First-principles data

a single Fe adatom on monolayer 1T-HfS2 by r2SCAN+rVV10 => d_min(adatom–S) at the lowest-energy adsorption site 2.22 Å, height above the topmost atom of the clean surface at the most stable adsorption site 0.53 Å, Bader charge at the lowest-energy site 0.56 e, magnitude of the adatom's Hirshfeld magnetic moment (spin only) at the lowest-energy site 2.46 μ_B
individual germanium adatom on the surface of monolayer 1T-SnS2 by r2SCAN+rVV10 (remark: may depend on the cell and k-mesh) => d_min(adatom–S) at the lowest-energy adsorption site 2.44 Å, height above the topmost atom of the clean surface at the most stable adsorption site 1.42 Å, Bader charge at the lowest-energy site 0.86 e, magnitude of the adatom's Hirshfeld magnetic moment (spin only) at the lowest-energy site 0.10 μ_B
isolated Mn adatom on monolayer WS2 under 3% biaxial tensile strain by r2SCAN+rVV10 (remark: may depend on the cell and k-mesh; functionals disagree on its spin) => d_min(adatom–S) at the lowest-energy adsorption site 2.55 Å, height above the topmost atom of the clean surface at the most stable adsorption site 1.67 Å, Bader charge at the lowest-energy site 0.76 e, magnitude of the adatom's Hirshfeld magnetic moment (spin only) at the lowest-energy site 5.40 μ_B
individual Mo adatom on Pt(111) in the presence of 0.25 ML of coadsorbed S by r2SCAN+rVV10 (remark: the adatom is metastable, as it's lower once it enters or rearranges the surface; the program warned about an electronic state; the added element's arrangement is assumed) => d_min(adatom–S) at the lowest-energy adsorption site 2.22 Å, height above the topmost atom of the clean surface at the most stable adsorption site 0.17 Å, Bader charge at the lowest-energy site 1.34 e, magnitude of the adatom's Hirshfeld magnetic moment (spin only) at the lowest-energy site 0.00 μ_B